First-principles data

With ωB97M-V/SMD//B3LYP-D4, we obtain for the second transition state in the aqueous cleavage of the Si-O bond of Si(OH)F2-OSi(OH)3 (a cluster model of SiO2) by F⁻ (3 further explicit waters, etchant at 1 mol/L, associative path; at this point: Si-O forms) a Wiberg bond index of the Si–O bond to the leaving group of 0.61, an IAO atomic charge at the Si centre of 1.99 e, a leaving O atom charge (IAO) of -1.04 e and a Wiberg bond index of the forming Si–O bond of 0.06.
With r²SCAN on r²SCAN+rVV10 geometries, we obtain for a Ti atom (bonded to 4 O, and to N of the surface) of intact adsorbed Ti(OiPr)4 on β-Si3N4(0001) with 6.0 NH2 and 6.0 NH per nm² (coverage 0.67 per nm²) a Bader effective charge of titanium in the ground state of 2.25 e.
With transition-state theory on ωB97M-V//r²SCAN+rVV10, we obtain for the reaction O-H* + Hf(MeCp)2Me(OMe) → O-Hf(MeCp)2Me* + MeOH (Hf(MeCp)2Me(OMe) = methoxo(methyl)bis(methylcyclopentadienyl)hafnium) on a-HfO2 with an OH site density of 6.7 sites/nm² (1.19 nm² cell, gas at 10 Pa) (remark: r2SCAN+rVV10 missed its lab check on sticking probabilities; a lower path may exist; one patch of a glass that a learned potential made) an Arrhenius activation energy of the reaction from the adsorbed state at 250 °C of 0.94 eV, a log10 of the forward rate constant from the adsorbed state (s⁻¹) at 250 °C of 2.4, a log10 of the reverse rate constant in s⁻¹ at 250 °C of 10.4 and a lg of the reactive collision probability at the surface at 250 °C of -2.4.
With LAK on r²SCAN geometries, we obtain for an H atom (of a hydroxyl; nearest O at 0.984 and 1.91 Å; its O has In at 2.18 Å (which has 6 O), In at 2.19 Å (6 O), In at 2.27 Å (5 O)) at interstitial H (charge +1; as a hydroxyl; nearest metals In at 2.3 Å, In at 2.5 Å, In at 2.6 Å, Ga at 2.6 Å and In at 3.2 Å) in amorphous oxide with a metal composition of In:Ga:Zn = 5:1:3 (remark: such values missed their lab check, which had only other elements; a learned potential made the glass) an electric quadrupole coupling constant C_Q of the ²H nucleus of 0.238 MHz and an asymmetry η_Q of the quadrupole coupling tensor of 0.05.
With optB88-vdW//rev-vdW-DF2, we obtain for the reaction Ru(C2H5)Cp(CO)2(g) + 7 O2(g) → Ru(s) + 7 CO2(g) + 2 CO(g) + 5 H2(g) (remark: this method missed its lab check, putting depositions too far uphill) an electronic energy of reaction of -25.97 eV, a Gibbs reaction energy at 200 °C, all gases at 1 bar each of -30.18 eV, a Gibbs reaction energy at 300 °C, all gases at 1 bar each of -30.88 eV and a Gibbs reaction energy at 400 °C, all gases at 1 bar each of -31.60 eV.
Calculations on the reaction CH2NCH2* → CH2NCH* + H* on Si-terminated tetragonal MoSi2(112) with optB88-vdW//rev-vdW-DF2 (remark: the same calculation in rev-vdW-DF2 missed its lab check) yield an activation energy (E_a) relative to the adsorbed reactant state of 1.20 eV.
Calculations on interstitial H near the interface of HfO2/SiO2 on Si(110) (2.3 Å into the amorphous HfO2 from interface 3, the second interface of SiO2 with HfO2, bonded to 1 O at charge +1, bonded to 3 Hf at charge -1) with HISS (remark: one site in one model; shallow levels aren't counted; its depth differs with its charge) yield a stable charge q for E_V ≤ E_F ≤ E_C of Si of 1 e.
Calculations on Au_Zr in a-Zr61Ni39 (mean over sites) with RPBE on r²SCAN geometries (remark: not checked against measurements; a learned potential made the glass; only 1 site gave a value; sites were chosen for an easy hop of the host's atom) yield an E_m into a neighbouring V_Zr of 1.32 eV.
With DFT-r2SCAN, we obtain for an O atom (bonded to 1 In, 1 Ga and 2 Zn; 2.95 Å from the defect) at interstitial H (charge -1; as H on metal; nearest metals Ga at 1.7 Å, Zn at 1.8 Å, Ga at 3.1 Å, In at 3.4 Å and In at 3.5 Å) in low-density amorphous InGaZnO4 (4.75 g/cm³) (remark: such values missed their lab check; a learned potential made the glass; usually not the lowest form at this charge) a ¹⁷O QCC (C_Q) of 2.64 MHz and an asymmetry η_Q of the quadrupole coupling tensor of 0.66.
Calculations on randomly placed H atoms on N sites in ZrN (Fm-3m) (2.9 per 100 lattice sites, or 6% of the N sites) with DFT-PBEsol yield an rms displacement u_rms of atoms from their lattice sites of 0.02 Å and a largest principal strain against the perfect crystal at equal volume (in any cell, uncertain by up to 2 points) of 0.2 %.
Calculations on a Cr dopant on a Ti site (CrTi) in Si2Ti (Fddd, no. 70) (with a the shortest axis and c the longest) with LAK + defect scattering theory (remark: not checked against measurements) yield a Δρ_0,avg/c in the dilute limit of 9.28 μΩ cm per at.%.
With r²SCAN-D4//ωB97X-D3(BJ), we obtain for the gas-phase protolysis InF3 + CH3OH → In(CH3O)F2 + HF a molar reaction enthalpy Δ_rH at T = 298 K of 23.9 kJ mol⁻¹.
Calculations on the etch reaction YF3(s) + 2 HNMe2(g) → YF(NMe2)2(g) + 2 HF(g) of YF3(s) (Pnma) with RPBE//r²SCAN+rVV10 (remark: only r2SCAN+rVV10 has a lab check's verdict) yield a ΔE_overall per atom removed of 5.52 eV.
With LAK + Landauer transport, we obtain for substitutional Cl on Ru sites at the Σ3 (112)[1-10] STGB in CsCl-structured RuAl (1.15 solute atoms per nm²) (remark: the same calculation in r2SCAN missed its lab check on pure metals' clean boundaries; may not be converged) a solute contribution to the specific grain boundary resistance of 0.384 fΩ m², a specific resistance of 1.08 fΩ m², an average electron reflection coefficient of 59.6 % and an areal Landauer conductance of 0.5511 ×10¹⁵ S/m².
Calculations on the reaction [C2H5O]* + MoF6 → F* + [C2H5O]MoF5 at a full inhibitor layer of ethanol (bound by EtOH → C2H5O* + ½ H2; 6.7 per nm²) on bare TiN(100) slab (1.78 nm² cell) with rev-vdW-DF2//r²SCAN+rVV10 (remark: not checked against measurements; other bonds change too) yield a final-state energy with products adsorbed, relative to reactants at infinite separation of -0.71 eV and an overall reaction energy, separated reactants to separated products of -0.21 eV.
With ωB97M-V//r²SCAN+rVV10, we obtain for Mo(CO)6 adsorbed on a full inhibitor layer of acetylacetone (enol) (bound by Hacac + OH* → C5H7O2* + H2O; 3.6 per nm²), less one molecule per cell, on a-Al2O3 with an OH site density of 7.2 sites/nm² (1.11 nm² cell) (remark: not checked against measurements; one patch of a glass that a learned potential made; the slab has a lower form) a molecular ΔE_ads (negative for binding) of -0.54 eV.